Simulation summary

We ran Tersoff (force field) on GeSi7 (R3m) (-1.5% equibiaxial strain in (0001)) and found that its ΔE vs. the undeformed cell is 6.153 meV/atom and its average in-plane stress (tensile positive) is -3.281 GPa.